Simulation summary

1. ScHf4In [Cmmm, orthorhombic]: r2SCAN meta-GGA plasma frequency 2.76 eV, rms Fermi velocity ⟨v_F²⟩^(1/2) 2.84 ×10⁵ m/s, product of resistivity and mean free path 19.7 ×10⁻¹⁶ Ω m², ħω_p,min 2.28 eV, highest plasma frequency ωp in any direction 3.27 eV, ρ × λ (best axis) 14.3 ×10⁻¹⁶ Ω m²